First-principles data

Calculations on Be-doped wurtzite ZnO with Be on 25% of cation sites ((0001) film at -3% biaxial strain, one quasi-random Zn36Be12O48 cell, uniform polarization reversal through the layered hexagonal structure) with r2SCAN+rVV10 yield a mean anion shift relative to the cation sublattice of 1.350 Å and an effective charge per anion over the polarisation reversal path of -1.93 e.
Calculations on polar orthorhombic (Pca21) Hf0.5Zr0.5O2 with Lu on 6.25% of the cation sites and compensating vacancies on 1.56% of the O sites ((111) film at 0% biaxial strain, one quasi-random Hf15Zr15Lu2O63 cell, uniform polarization reversal through the tetragonal structure) with r2SCAN+rVV10 yield a mean anion shift relative to the cation sublattice of 0.540 Å and an effective charge per anion over the polarisation reversal path of -1.96 e.
With r2SCAN+rVV10, we obtain for terbium-doped HfO2 in the polar Pca2_1 phase, Tb on 12.5% of cation sites with compensating V_O on 3.12% of O sites (stress-free, one quasi-random Hf28Tb4O62 cell, uniform polarization reversal with oxygen crossing the cation planes, through Pbcm) a mean anion shift relative to the cation sublattice of 0.755 Å and an effective charge per anion over the polarisation reversal path of -2.02 e.
Calculations on magnesium-doped ZrO2 in the polar Pca2_1 phase, Mg on 6.25% of cation sites with compensating V_O on 3.12% of O sites ((111) film at 0% biaxial strain, one quasi-random Zr30Mg2O62 cell, uniform polarization reversal with the polar and spacer layers swapping roles) with r2SCAN+rVV10 yield a mean anion shift relative to the cation sublattice of 0.473 Å and an effective charge per anion over the polarisation reversal path of -1.98 e.
With r2SCAN+rVV10, we obtain for Al–Y co-doped polar o-phase HfO2 (Pca2_1) with Al on 3.12% and Y on 3.12% of cation sites, compensated by vacancies on 1.56% of O sites (stress-free, one quasi-random Hf30AlYO63 cell, uniform polarization reversal with the polar and spacer layers swapping roles) a mean anion shift relative to the cation sublattice of 0.520 Å and an effective charge per anion over the polarisation reversal path of -1.93 e.
With r2SCAN+rVV10, we obtain for polar orthorhombic (Pca21) ZrO2 with Be on 3.12% of the cation sites and compensating vacancies on 1.56% of the O sites ((111) film at +2% biaxial strain, one quasi-random Zr31BeO63 cell, uniform polarization reversal through the tetragonal structure) a mean anion shift relative to the cation sublattice of 0.470 Å and an effective charge per anion over the polarisation reversal path of -1.96 e.
With r2SCAN+rVV10, we obtain for barium-doped Hf0.25Zr0.75O2 in the polar Pca2_1 phase, Ba on 3.12% of cation sites with compensating V_O on 1.56% of O sites (stress-free, one quasi-random Zr24Hf7BaO63 cell, uniform polarization reversal with the polar and spacer layers swapping roles) a mean anion shift relative to the cation sublattice of 0.535 Å and an effective charge per anion over the polarisation reversal path of -1.96 e.
With r2SCAN+rVV10, we obtain for praseodymium-doped HfO2 in the polar Pca2_1 phase, Pr on 6.25% of cation sites with compensating V_O on 1.56% of O sites (stress-free, one quasi-random Hf30Pr2O63 cell, uniform polarization reversal with the polar and spacer layers swapping roles) a mean anion shift relative to the cation sublattice of 0.529 Å and an effective charge per anion over the polarisation reversal path of -1.94 e.
Calculations on ZrO2:(Ba,Ta) in the polar Pca2₁ phase, on 3.12% and 6.25% of cation sites respectively (stress-free, one quasi-random Zr29Ta2BaO64 cell, uniform polarization reversal with the polar and spacer layers swapping roles) with r2SCAN+rVV10 yield a mean anion shift relative to the cation sublattice of 0.579 Å and an effective charge per anion over the polarisation reversal path of -1.97 e.
With r2SCAN+rVV10, we obtain for yttrium-doped Hf0.5Zr0.5O2 in the polar Pca2_1 phase, Y on 12.5% of cation sites with compensating V_O on 3.12% of O sites ((111) film at +2% biaxial strain, one quasi-random Hf14Zr14Y4O62 cell, uniform polarization reversal with oxygen crossing the cation planes, through Pbcm) (remark: the polar phase is strongly distorted) a mean anion shift relative to the cation sublattice of 0.825 Å and an effective charge per anion over the polarisation reversal path of -2.01 e.
Calculations on wurtzite GaN co-doped with Zn (16.7% of cation sites) and Si (16.7% of cation sites) ((0001) film at 0% biaxial strain, one quasi-random Ga32Zn8Si8N48 cell, uniform polarization reversal through the layered hexagonal structure) with r2SCAN+rVV10 yield a mean anion shift relative to the cation sublattice of 1.269 Å and an effective charge per anion over the polarisation reversal path of -2.97 e.
With r2SCAN+rVV10, we obtain for HfO2:(Sr,Nb) in the polar Pca2₁ phase, on 3.12% and 6.25% of cation sites respectively (stress-free, one quasi-random Hf29Nb2SrO64 cell, uniform polarization reversal with the polar and spacer layers swapping roles) a mean anion shift relative to the cation sublattice of 0.575 Å and an effective charge per anion over the polarisation reversal path of -1.96 e.
Calculations on HfO2:(Ca,Mo) in the polar Pca2₁ phase, on 3.12% and 3.12% of cation sites respectively (stress-free, one quasi-random Hf30CaMoO64 cell, uniform polarization reversal with oxygen crossing the cation planes, through Pbcm) with r2SCAN+rVV10 yield a mean anion shift relative to the cation sublattice of 0.695 Å and an effective charge per anion over the polarisation reversal path of -2.04 e.
With r2SCAN+rVV10, we obtain for wurtzite AlN co-doped with Zn (8.33% of cation sites) and Ti (8.33% of cation sites) ((0001) film at +2% biaxial strain, one quasi-random Al40Zn4Ti4N48 cell, uniform polarization reversal through the layered hexagonal structure) a mean anion shift relative to the cation sublattice of 1.074 Å and an effective charge per anion over the polarisation reversal path of -3.05 e.
Calculations on polar orthorhombic (Pca21) Hf0.5Zr0.5O2 with Y on 6.25% of the cation sites and W on 3.12% of the cation sites (stress-free, one quasi-random Zr15Hf14Y2WO64 cell, uniform polarization reversal through the tetragonal structure) with r2SCAN+rVV10 yield a mean anion shift relative to the cation sublattice of 0.567 Å and an effective charge per anion over the polarisation reversal path of -1.96 e.
With r2SCAN+rVV10, we obtain for polar orthorhombic HfO2 with Ti substituting for 6.25% of the cations ((001) film at 0% biaxial strain, one quasi-random Hf30Ti2O64 cell, uniform polarization reversal with oxygen crossing the cation planes, through Pbcm) a mean anion shift relative to the cation sublattice of 0.692 Å and an effective charge per anion over the polarisation reversal path of -2.04 e.
With r2SCAN+rVV10, we obtain for ZrO2:(La,V) in the polar Pca2₁ phase, on 3.12% and 3.12% of cation sites respectively (stress-free, one quasi-random Zr30LaVO64 cell, uniform polarization reversal with oxygen crossing the cation planes, through Pbcm) a mean anion shift relative to the cation sublattice of 0.756 Å and an effective charge per anion over the polarisation reversal path of -2.03 e.
With r2SCAN+rVV10, we obtain for polar orthorhombic (Pca21) ZrO2 with Ga on 3.12% of the cation sites and V on 3.12% of the cation sites (stress-free, one quasi-random Zr30GaVO64 cell, uniform polarization reversal through the tetragonal structure) a mean anion shift relative to the cation sublattice of 0.500 Å and an effective charge per anion over the polarisation reversal path of -1.95 e.